Computed values

Hf6Sn2Ge in P-62m / PBEsol / ΔH_f -0.53 eV per atom
Sc3In2Al3N8 in R3m, No. 160 / PBEsol / ΔH_f -1.13 eV per atom
Hf4CuP in P4/mcc, No. 124 / PBEsol / ΔH_f -0.58 eV per atom
Rh2CoAl in Fm-3m / r2SCAN / ΔH_f -0.55 eV per atom
Nb2Te3 in P21/m / optPBE-vdW (remark: doubtful: it includes the strain energy of another functional's geometry) / ΔH_f -0.41 eV per atom
CdBiAsO5 in P-1, No. 2 / r2SCAN / ΔH_f -1.46 eV per atom
La8PtAu2 in C2/m / BLYP (remark: doubtful: it includes the strain energy of another functional's geometry) / ΔH_f -0.52 eV per atom
Au5Zn2 in C2/c, No. 15 / r2SCAN / ΔH_f -0.14 eV per atom